Calculated properties

- aqueous Hf(OH)₃-OHf(OH)₃ + OH⁻ reaction (Hf–O cleavage, HfO₂ cluster model), 2 extra explicit H2O, [etchant] = 1 M, hydrolysis pathway: ωB97M-V/SMD//B3LYP-D4 (remark: this method missed its lab check; the metal has fewer neighbors than in many solids, so may react far more easily than its film; the metal may hold too few waters; ωB97M-V's barriers on metals are below measured ones; forms with a further bridge, which can be much lower, were left out) gas-phase electronic energy term in the Gibbs free energy barrier ΔG‡ at 25 °C 58.8 kJ/mol, continuum solvation contribution to ΔG‡ at 25 °C -9.2 kJ/mol, contribution of the zero-point energy change to the free energy of activation at 25 °C 3.0 kJ/mol, finite-temperature enthalpy correction to the Gibbs free energy barrier (without ZPVE) at 25 °C -4.6 kJ/mol, ΔG‡ − ΔH‡ at 25 °C (entropic term, −TΔS‡) 9.1 kJ/mol
- Si–C cleavage reaction of Si(OH)₃-CH(SiH₃)₂ (a cluster modeling SiC or SiCO) with HF in water, 1 M etchant, 3 more waters treated explicitly, associative channel: ωB97M-V/SMD//B3LYP-D4 (remark: this method missed its lab check) gas-phase electronic energy term in the Gibbs free energy barrier ΔG‡ at 25 °C 85.3 kJ/mol, continuum solvation contribution to ΔG‡ at 25 °C -10.5 kJ/mol, contribution of the zero-point energy change to the free energy of activation at 25 °C 7.8 kJ/mol, finite-temperature enthalpy correction to the Gibbs free energy barrier (without ZPVE) at 25 °C -1.4 kJ/mol, ΔG‡ − ΔH‡ at 25 °C (entropic term, −TΔS‡) 53.6 kJ/mol
- the aqueous oxidation of the Si-H bond of Si(OSiH3)3-H (a cluster model of silicon's native oxide) by peracetic acid with HF, 3 further explicit waters, etchant at 1 mol/L, its parts already together, multistep oxidation: ωB97M-V/SMD//B3LYP-D4 (remark: this method missed its lab check) gas-phase electronic energy term in the Gibbs free energy barrier ΔG‡ at 25 °C 49.3 kJ/mol, continuum solvation contribution to ΔG‡ at 25 °C -1.7 kJ/mol, contribution of the zero-point energy change to the free energy of activation at 25 °C 3.4 kJ/mol, finite-temperature enthalpy correction to the Gibbs free energy barrier (without ZPVE) at 25 °C -4.6 kJ/mol, ΔG‡ − ΔH‡ at 25 °C (entropic term, −TΔS‡) 68.5 kJ/mol
- rupture of the Si–N linkage upon OH⁻ attack on Si(NH₂)₃–NHSi(OH)₃ (a molecular model of silicon nitride) in aqueous media, 1 M etchant, 3 more waters treated explicitly, associative channel: ωB97M-V/SMD//B3LYP-D4 (remark: this method missed its lab check; ωB97M-V's Si-N barriers are far below those from measured etch rates) gas-phase electronic energy term in the Gibbs free energy barrier ΔG‡ at 25 °C 72.5 kJ/mol, continuum solvation contribution to ΔG‡ at 25 °C -16.8 kJ/mol, contribution of the zero-point energy change to the free energy of activation at 25 °C -6.0 kJ/mol, finite-temperature enthalpy correction to the Gibbs free energy barrier (without ZPVE) at 25 °C -3.7 kJ/mol, ΔG‡ − ΔH‡ at 25 °C (entropic term, −TΔS‡) 7.7 kJ/mol
- aqueous cleavage of the Si-N bond of Si(OSi(OH)3)(OH)2-NHSiH3 (a cluster model of nitride with silica on it) by F⁻, 1 M etchant, 3 more waters treated explicitly, associative channel: ωB97M-V/SMD//B3LYP-D4 (remark: this method missed its lab check; ωB97M-V's Si-N barriers are far below those from measured etch rates) gas-phase electronic energy term in the Gibbs free energy barrier ΔG‡ at 25 °C -143.7 kJ/mol, continuum solvation contribution to ΔG‡ at 25 °C 110.8 kJ/mol, contribution of the zero-point energy change to the free energy of activation at 25 °C 15.2 kJ/mol, finite-temperature enthalpy correction to the Gibbs free energy barrier (without ZPVE) at 25 °C -12.5 kJ/mol, ΔG‡ − ΔH‡ at 25 °C (entropic term, −TΔS‡) 85.7 kJ/mol
- aqueous reaction Si(NHSiH₃)₂F-NHSiH₃ + HF + H₃PO₄ (Si–N cleavage, silicon nitride cluster model), associative route in 1 M pre-associated etchant with 3 extra explicit solvent waters: ωB97M-V/SMD//B3LYP-D4 (remark: this method missed its lab check; ωB97M-V's Si-N barriers are far below those from measured etch rates) gas-phase electronic energy term in the Gibbs free energy barrier ΔG‡ at 25 °C 60.8 kJ/mol, continuum solvation contribution to ΔG‡ at 25 °C 32.6 kJ/mol, contribution of the zero-point energy change to the free energy of activation at 25 °C -13.9 kJ/mol, finite-temperature enthalpy correction to the Gibbs free energy barrier (without ZPVE) at 25 °C 2.6 kJ/mol, ΔG‡ − ΔH‡ at 25 °C (entropic term, −TΔS‡) -8.5 kJ/mol
- aqueous oxidation of the Si-Si bond of SiH2(OH)-Si(SiH3)2GeH3 (a cluster model of SiGe) by peracetic acid, 3 more waters included explicitly, 1 mol dm⁻³ etchant, oxidation proceeds stepwise: ωB97M-V/SMD//B3LYP-D4 (remark: this method missed its lab check) gas-phase electronic energy term in the Gibbs free energy barrier ΔG‡ at 25 °C 2.5 kJ/mol, continuum solvation contribution to ΔG‡ at 25 °C 5.8 kJ/mol, contribution of the zero-point energy change to the free energy of activation at 25 °C 8.5 kJ/mol, finite-temperature enthalpy correction to the Gibbs free energy barrier (without ZPVE) at 25 °C -4.7 kJ/mol, ΔG‡ − ΔH‡ at 25 °C (entropic term, −TΔS‡) 67.3 kJ/mol
- the aqueous cleavage of the Si-O bond of Si(OH)3-OB(OH)2 (a cluster model of borosilicate glass) by HF, 3 further explicit waters, etchant at 1 mol/L, associative path: ωB97M-V/SMD//B3LYP-D4 (remark: this method missed its lab check) gas-phase electronic energy term in the Gibbs free energy barrier ΔG‡ at 25 °C -12.1 kJ/mol, continuum solvation contribution to ΔG‡ at 25 °C 2.7 kJ/mol, contribution of the zero-point energy change to the free energy of activation at 25 °C 15.6 kJ/mol, finite-temperature enthalpy correction to the Gibbs free energy barrier (without ZPVE) at 25 °C -5.1 kJ/mol, ΔG‡ − ΔH‡ at 25 °C (entropic term, −TΔS‡) 62.2 kJ/mol
- the aqueous cleavage of the Si-O bond of Si(OH)3-OAl(OH)3⁻ (a cluster model of a silicate of Al) by F⁻, 3 further explicit waters, etchant at 1 mol/L, associative path: ωB97M-V/SMD//B3LYP-D4 (remark: this method missed its lab check; continuum solvation is poor at so high a charge; the metal has fewer neighbors than in many solids, so may react far more easily than its film; the metal may hold too few waters; forms with a further bridge, which can be much lower, were left out) gas-phase electronic energy term in the Gibbs free energy barrier ΔG‡ at 25 °C 220.7 kJ/mol, continuum solvation contribution to ΔG‡ at 25 °C -205.7 kJ/mol, contribution of the zero-point energy change to the free energy of activation at 25 °C 15.7 kJ/mol, finite-temperature enthalpy correction to the Gibbs free energy barrier (without ZPVE) at 25 °C -10.0 kJ/mol, ΔG‡ − ΔH‡ at 25 °C (entropic term, −TΔS‡) 79.2 kJ/mol
- aqueous cleavage of the Al-O bond of [Al(OH)(H2O)4-OH2]²⁺ by water, pure water, 3 explicit water molecules added, exchange of coordinated water with solvent: ωB97M-V/SMD//B3LYP-D4 (remark: this method missed its lab check; continuum solvation is poor at so high a charge; ωB97M-V's barriers on metals are below measured ones) gas-phase electronic energy term in the Gibbs free energy barrier ΔG‡ at 25 °C 47.4 kJ/mol, continuum solvation contribution to ΔG‡ at 25 °C -5.8 kJ/mol, contribution of the zero-point energy change to the free energy of activation at 25 °C -6.1 kJ/mol, finite-temperature enthalpy correction to the Gibbs free energy barrier (without ZPVE) at 25 °C 2.2 kJ/mol, ΔG‡ − ΔH‡ at 25 °C (entropic term, −TΔS‡) -6.1 kJ/mol
- aqueous cleavage of the B-O bond of [B(OH)2F-OSiH3]⁻ (a cluster model of borosilicate glass) by water, 3 further explicit waters, in pure water, dissociative path: ωB97M-V/SMD//B3LYP-D4 (remark: this method missed its lab check) gas-phase electronic energy term in the Gibbs free energy barrier ΔG‡ at 25 °C -43.4 kJ/mol, continuum solvation contribution to ΔG‡ at 25 °C 63.9 kJ/mol, contribution of the zero-point energy change to the free energy of activation at 25 °C 2.4 kJ/mol, finite-temperature enthalpy correction to the Gibbs free energy barrier (without ZPVE) at 25 °C 0.6 kJ/mol, ΔG‡ − ΔH‡ at 25 °C (entropic term, −TΔS‡) 40.9 kJ/mol
- F⁻ attack on a Si(OH)₃-OSiH₃ cluster representing SiO₂ with Si–O bond rupture in aqueous medium, 1 M etchant, 4 more waters treated explicitly, associative channel: ωB97M-V/SMD//B3LYP-D4 (remark: this method missed its lab check) gas-phase electronic energy term in the Gibbs free energy barrier ΔG‡ at 25 °C -105.9 kJ/mol, continuum solvation contribution to ΔG‡ at 25 °C 85.0 kJ/mol, contribution of the zero-point energy change to the free energy of activation at 25 °C 15.1 kJ/mol, finite-temperature enthalpy correction to the Gibbs free energy barrier (without ZPVE) at 25 °C -5.1 kJ/mol, ΔG‡ − ΔH‡ at 25 °C (entropic term, −TΔS‡) 66.6 kJ/mol
- aqueous cleavage of the Si-N bond of Si(NH2)3-NH2 (a cluster model of silicon nitride) by H2O2 (keeping its O-O bond), 1 M etchant, 3 more waters treated explicitly, associative channel: ωB97M-V/SMD//B3LYP-D4 (remark: this method missed its lab check; ωB97M-V's Si-N barriers are far below those from measured etch rates) gas-phase electronic energy term in the Gibbs free energy barrier ΔG‡ at 25 °C -29.5 kJ/mol, continuum solvation contribution to ΔG‡ at 25 °C 24.1 kJ/mol, contribution of the zero-point energy change to the free energy of activation at 25 °C 7.2 kJ/mol, finite-temperature enthalpy correction to the Gibbs free energy barrier (without ZPVE) at 25 °C 0.2 kJ/mol, ΔG‡ − ΔH‡ at 25 °C (entropic term, −TΔS‡) 49.1 kJ/mol
- aqueous-phase oxidation of SiH₂(OH)-GeH₃ (a cluster representing SiGe) at the Si-Ge bond by the HO₂⁻ ion, 3 more waters included explicitly, 1 mol dm⁻³ etchant, oxidation proceeds stepwise: ωB97M-V/SMD//B3LYP-D4 (remark: this method missed its lab check; ωB97M-V's barriers for Ge and SiGe are far above those from measured etch rates) gas-phase electronic energy term in the Gibbs free energy barrier ΔG‡ at 25 °C 13.6 kJ/mol, continuum solvation contribution to ΔG‡ at 25 °C 13.3 kJ/mol, contribution of the zero-point energy change to the free energy of activation at 25 °C 0.9 kJ/mol, finite-temperature enthalpy correction to the Gibbs free energy barrier (without ZPVE) at 25 °C -3.4 kJ/mol, ΔG‡ − ΔH‡ at 25 °C (entropic term, −TΔS‡) 9.0 kJ/mol
- the aqueous oxidation of the Si-Sb bond of SiH2(OH)-SbH2 (a cluster model of antimony-doped silicon) by HO2⁻, 3 further explicit waters, etchant at 1 mol/L, multistep oxidation: ωB97M-V/SMD//B3LYP-D4 (remark: this method missed its lab check) gas-phase electronic energy term in the Gibbs free energy barrier ΔG‡ at 25 °C 16.7 kJ/mol, continuum solvation contribution to ΔG‡ at 25 °C 10.2 kJ/mol, contribution of the zero-point energy change to the free energy of activation at 25 °C 0.8 kJ/mol, finite-temperature enthalpy correction to the Gibbs free energy barrier (without ZPVE) at 25 °C -2.8 kJ/mol, ΔG‡ − ΔH‡ at 25 °C (entropic term, −TΔS‡) 7.5 kJ/mol
- aqueous-phase hydrolysis of the Si-N linkage by H₃O⁺ in the Si(OH)₃-N(CH₃)₂ cluster representing SiCN, 1 M etchant, 3 more waters treated explicitly, associative channel: ωB97M-V/SMD//B3LYP-D4 (remark: this method missed its lab check; ωB97M-V's Si-N barriers are far below those from measured etch rates) gas-phase electronic energy term in the Gibbs free energy barrier ΔG‡ at 25 °C 48.3 kJ/mol, continuum solvation contribution to ΔG‡ at 25 °C -4.5 kJ/mol, contribution of the zero-point energy change to the free energy of activation at 25 °C -9.5 kJ/mol, finite-temperature enthalpy correction to the Gibbs free energy barrier (without ZPVE) at 25 °C -0.1 kJ/mol, ΔG‡ − ΔH‡ at 25 °C (entropic term, −TΔS‡) -3.5 kJ/mol
- acid hydrolysis of the Si–N bond in the silicon nitride cluster model Si(NHSiH₃)(NH₂)₂-NHSiH₃ by H₃O⁺ in aqueous solution, 1 M etchant, 3 more waters treated explicitly, associative channel: ωB97M-V/SMD//B3LYP-D4 (remark: this method missed its lab check; probably overstates the barrier, as another protonated group would leave first; ωB97M-V's Si-N barriers are far below those from measured etch rates) gas-phase electronic energy term in the Gibbs free energy barrier ΔG‡ at 25 °C 51.1 kJ/mol, continuum solvation contribution to ΔG‡ at 25 °C 10.4 kJ/mol, contribution of the zero-point energy change to the free energy of activation at 25 °C -2.7 kJ/mol, finite-temperature enthalpy correction to the Gibbs free energy barrier (without ZPVE) at 25 °C -5.6 kJ/mol, ΔG‡ − ΔH‡ at 25 °C (entropic term, −TΔS‡) 13.5 kJ/mol
- aqueous Sc-O scission with HF as the etching species (ScF₂(H₂O)-OSc(OH)₂(H₂O) cluster for Sc₂O₃), plus 3 explicit H2O, etchant conc. 1 M, route beginning with attachment of the incoming group to the metal: ωB97M-V/SMD//B3LYP-D4 (remark: this method missed its lab check; rough, as its top isn't a saddle; the metal has fewer neighbors than in many solids, so may react far more easily than its film; the metal may hold too few waters; ωB97M-V's barriers on metals are below measured ones; forms with a further bridge, which can be much lower, were left out) gas-phase electronic energy term in the Gibbs free energy barrier ΔG‡ at 25 °C 90.3 kJ/mol, continuum solvation contribution to ΔG‡ at 25 °C -42.3 kJ/mol, contribution of the zero-point energy change to the free energy of activation at 25 °C 1.8 kJ/mol, finite-temperature enthalpy correction to the Gibbs free energy barrier (without ZPVE) at 25 °C -3.4 kJ/mol, ΔG‡ − ΔH‡ at 25 °C (entropic term, −TΔS‡) 6.5 kJ/mol
- reaction of Si(OH)₃–OSi(OH)F₂ (model compound for SiO₂) with HF and the H₃O⁺ ion that cleaves the Si–O linkage in water, associative route in 1 M pre-associated etchant with 3 extra explicit solvent waters: ωB97M-V/SMD//B3LYP-D4 (remark: this method missed its lab check) gas-phase electronic energy term in the Gibbs free energy barrier ΔG‡ at 25 °C -37.8 kJ/mol, continuum solvation contribution to ΔG‡ at 25 °C 14.4 kJ/mol, contribution of the zero-point energy change to the free energy of activation at 25 °C 19.0 kJ/mol, finite-temperature enthalpy correction to the Gibbs free energy barrier (without ZPVE) at 25 °C -5.6 kJ/mol, ΔG‡ − ΔH‡ at 25 °C (entropic term, −TΔS‡) 68.7 kJ/mol
- aqueous-phase hydrolysis of the Ga-As linkage by H₃O⁺ in the Ga(OH)₂(H₂O)-AsH₂ cluster representing GaAs, 6 extra explicit H2O, [etchant] = 1 M, hydrolysis pathway: ωB97M-V/SMD//B3LYP-D4 (remark: this method missed its lab check; the metal has fewer neighbors than in many solids, so may react far more easily than its film; the metal may hold too few waters; ωB97M-V's barriers on metals are below measured ones) gas-phase electronic energy term in the Gibbs free energy barrier ΔG‡ at 25 °C 130.3 kJ/mol, continuum solvation contribution to ΔG‡ at 25 °C -43.5 kJ/mol, contribution of the zero-point energy change to the free energy of activation at 25 °C -10.4 kJ/mol, finite-temperature enthalpy correction to the Gibbs free energy barrier (without ZPVE) at 25 °C -4.1 kJ/mol, ΔG‡ − ΔH‡ at 25 °C (entropic term, −TΔS‡) 8.8 kJ/mol
- the aqueous cleavage of the Si-Br bond of SiH2(SiH3)-Br (a cluster model of silicon after a halogen's etch) by acid hydrolysis with H3O⁺, 3 further explicit waters, etchant at 1 mol/L, associative path: ωB97M-V/SMD//B3LYP-D4 (remark: this method missed its lab check; rough, as its top isn't a saddle; probably too high, as the hydronium must stay beside the bond) gas-phase electronic energy term in the Gibbs free energy barrier ΔG‡ at 25 °C 70.3 kJ/mol, continuum solvation contribution to ΔG‡ at 25 °C -74.3 kJ/mol, contribution of the zero-point energy change to the free energy of activation at 25 °C 7.1 kJ/mol, finite-temperature enthalpy correction to the Gibbs free energy barrier (without ZPVE) at 25 °C -0.2 kJ/mol, ΔG‡ − ΔH‡ at 25 °C (entropic term, −TΔS‡) 51.4 kJ/mol
- Si–O scission in SiH₃-OH(aq) by F⁻(aq), 1 M etchant, 3 more waters treated explicitly, associative channel: ωB97M-V/SMD//B3LYP-D4 (remark: this method missed its lab check; rough, as its top isn't a saddle) gas-phase electronic energy term in the Gibbs free energy barrier ΔG‡ at 25 °C 0.1 kJ/mol, continuum solvation contribution to ΔG‡ at 25 °C 35.6 kJ/mol, contribution of the zero-point energy change to the free energy of activation at 25 °C 1.5 kJ/mol, finite-temperature enthalpy correction to the Gibbs free energy barrier (without ZPVE) at 25 °C -0.3 kJ/mol, ΔG‡ − ΔH‡ at 25 °C (entropic term, −TΔS‡) 45.9 kJ/mol
- the aqueous cleavage of the Si-O bond of Si(CH3)3-OSi(OH)3 (a cluster model of a silylated oxide or low-k film) by HCl, 3 further explicit waters, etchant at 1 mol/L, its parts already together, direct path with no adduct: ωB97M-V/SMD//B3LYP-D4 (remark: this method missed its lab check) gas-phase electronic energy term in the Gibbs free energy barrier ΔG‡ at 25 °C 59.6 kJ/mol, continuum solvation contribution to ΔG‡ at 25 °C -25.3 kJ/mol, contribution of the zero-point energy change to the free energy of activation at 25 °C 9.9 kJ/mol, finite-temperature enthalpy correction to the Gibbs free energy barrier (without ZPVE) at 25 °C 2.3 kJ/mol, ΔG‡ − ΔH‡ at 25 °C (entropic term, −TΔS‡) 49.1 kJ/mol
- the aqueous cleavage of the B-O bond of B(OH)2-OSi(OH)3 (a cluster model of borosilicate glass) by water (helped by F⁻), 3 further explicit waters, etchant at 1 mol/L, associative path: ωB97M-V/SMD//B3LYP-D4 (remark: this method missed its lab check) gas-phase electronic energy term in the Gibbs free energy barrier ΔG‡ at 25 °C -97.5 kJ/mol, continuum solvation contribution to ΔG‡ at 25 °C 62.5 kJ/mol, contribution of the zero-point energy change to the free energy of activation at 25 °C 10.3 kJ/mol, finite-temperature enthalpy correction to the Gibbs free energy barrier (without ZPVE) at 25 °C -8.4 kJ/mol, ΔG‡ − ΔH‡ at 25 °C (entropic term, −TΔS‡) 74.3 kJ/mol